Computed values

- Ru (P63/mmc), randomly placed Rh atoms on Ru sites, 6.2 per 100 lattice sites: DFT-PBEsol minimum interatomic distance r_min for Rh-Rh pairs 2.64 angstrom, shortest Rh–Ru distance 2.62 angstrom, minimum interatomic distance r_min for Ru-Ru pairs 2.59 angstrom